BaScAlB2O7 [R3]
functional: hybrid DFT (HSE06)
remark: doubtful: it includes the strain energy of another functional's geometry
mixing enthalpy with respect to R32 BaAl2B2O7 and R32 BaSc2B2O7: 4.748 meV per atom